Simulation summary

InAl2AsBi2 [#8] was studied in DFT (LDA) (remark: doubtful: it includes the strain energy of another functional's geometry), where its formation energy from the elements equals -0.1 eV/atom.